## HCHO* → HCO* + H* on Rh(100)
rev-vdW-DF2 results
d(C–H) at the transition state for the bond being cleaved: 1.50 angstrom
imaginary frequency of the transition state (magnitude, rigid slab): 720 cm-1
net charge on the adsorbate at the saddle point (Bader partitioning): -0.51 e
zero-point energy correction to the forward activation energy: -0.09 eV